HSE06 run on Ga at the As site near the cation-terminated In0.5Ga0.5As(001) interface with Al2O3 on top, Al2O3 on the lower cation-terminated (001) side of In0.5Ga0.5As, interface 2, site 0.7 Å into the In0.5Ga0.5As with a coordination shell of 2 Ga and 2 In (remark: one site in one model; one charge is only metastable; includes a wider rearrangement of the stack; the defect moves or rebonds away from this site; not converged with the cell's size; this method missed its lab check; includes rebonding) finished: vertical level above valence band of In0.5Ga0.5As (charge +1 to +2) = 0.09 eV, relaxation energy after the vertical transition (charge +1 to +2) = 0.55 eV, mass-weighted displacement ΔQ between the charge states (+2/+1) = 7.0 amu^½ Å